{"compound": "trigonal Ba2In6Sn", "space_group": "P-3m1, #164", "method": "r2SCAN meta-GGA", "resistivity times mean free path along worst axis [×10⁻¹⁶ Ω m²]": 36.7}
{"compound": "La3InTe2", "space_group": "Immm", "method": "r2SCAN+rVV10", "resistivity times mean free path along worst axis [×10⁻¹⁶ Ω m²]": 72.5}
{"compound": "LaPdCuSn2", "space_group": "P21/m", "method": "r2SCAN meta-GGA", "resistivity times mean free path along worst axis [×10⁻¹⁶ Ω m²]": 23.4}
{"compound": "trigonal PtAgAu", "space_group": "P3m1, #156", "method": "r2SCAN meta-GGA", "resistivity times mean free path along worst axis [×10⁻¹⁶ Ω m²]": 15.2}
{"compound": "orthorhombic Ni6B2As", "space_group": "Immm, #71", "method": "r2SCAN meta-GGA", "resistivity times mean free path along worst axis [×10⁻¹⁶ Ω m²]": 17.2}
{"compound": "monoclinic Rh3S8", "space_group": "P21/c, #14", "method": "r2SCAN meta-GGA", "resistivity times mean free path along worst axis [×10⁻¹⁶ Ω m²]": 57.0}
{"compound": "orthorhombic HfMnAs", "space_group": "Pnma, #62", "method": "r2SCAN meta-GGA", "resistivity times mean free path along worst axis [×10⁻¹⁶ Ω m²]": 22.0}
{"compound": "Ti2P", "space_group": "P-62m", "method": "r2SCAN meta-GGA", "resistivity times mean free path along worst axis [×10⁻¹⁶ Ω m²]": 23.3}
{"compound": "SrNiPdGe2", "space_group": "I-4m2", "method": "r2SCAN meta-GGA", "resistivity times mean free path along worst axis [×10⁻¹⁶ Ω m²]": 13.6}
{"compound": "hexagonal Ca4Ag2In", "space_group": "P63/mmc, #194", "method": "r2SCAN meta-GGA", "resistivity times mean free path along worst axis [×10⁻¹⁶ Ω m²]": 25.4}
{"compound": "Fe3Rh2", "space_group": "P4/mmm", "method": "r2SCAN meta-GGA", "resistivity times mean free path along worst axis [×10⁻¹⁶ Ω m²]": 21.2, "spin polarisation of current [%]": 78}
{"compound": "CaPt2Zn3", "space_group": "P6/mmm", "method": "r2SCAN meta-GGA", "resistivity times mean free path along worst axis [×10⁻¹⁶ Ω m²]": 16.8}